Task: estimate the LDA result for orthorhombic Co₂PtPd (Pmmm) (+1.5% biaxial strain in the (001) plane, other dimensions held).
Answer: computed band-gap energy 0.00 eV

Task: estimate the LDA result for Mg2ScGa3O8 (Cm) (-0.75% biaxial strain in the (001) plane).
Answer: computed band-gap energy 2.43 eV

Q: What does PBE0@PBE give for hexagonal NaO (P6̄2m) (-2.4% biaxial strain in the (11-20) plane, other dimensions held)?
A: The computed band-gap energy is 4.72 eV.

Task: estimate the PBEsol result for hexagonal Zr₃Mo₂Si₃ (P6₃/mcm).
Answer: computed band-gap energy 0.00 eV

Q: What does LDA give for monoclinic Sc₂InAlN₄ (C2/m) (+4.5% shear strain between [010] and [100])?
A: The computed band-gap energy is 1.42 eV.

Q: What does revPBE give for AgLi3H8N4 (I-4)?
A: The computed band-gap energy is 1.98 eV.

Task: estimate the HSE06@PBE result for monoclinic WMo₃O₁₂ (Pm).
Answer: computed band-gap energy 3.01 eV

Task: estimate the PBE+D3(BJ) result for monoclinic AgCu₅I₆ (Pm).
Answer: computed band-gap energy 1.03 eV

Task: estimate the GW (G0W0@PBE) result for trigonal LuF₃ (P3̄m1) (-2.4% uniaxial strain along [0001]) (remark: doubtful).
Answer: computed band-gap energy 7.16 eV

Task: estimate the HSE06@PBE result for tetragonal LiBGeO₄ (I4̄) (-1.2% biaxial strain in the (001) plane).
Answer: computed band-gap energy 6.70 eV

Q: What does GW (G0W0@PBE) give for tetragonal MgZnO₂ (P4̄m2)?
A: The computed band-gap energy is 3.59 eV.
In experiments on Mg0.5Zn0.5O (alloy), the band gap is 4.5 eV (film, metastable solid solution).

Task: estimate the PBE result for β-Ge3N4 (P63/m) (+1% biaxial strain in the (0001) plane).
Answer: computed band-gap energy 1.52 eV